DFT results

When tetragonal KAgMnS2 (#119) is calculated with PET-OMat-S (machine-learned potential) (remark: not the ground state), the elastic constant C44 is 2.27 GPa, the Poisson's ratio (Voigt–Reuss–Hill average) is 0.374, the longitudinal sound speed in the polycrystalline material is 3.186 km/s, the shear sound speed (polycrystalline) is 1.430 km/s and the θ_D from elastic constants is 167.7 K.
We ran PET-OMAD-S (machine-learned potential) on tetragonal InGa2Sb2As (#119) and found that its elastic constant C44 is 29.16 GPa.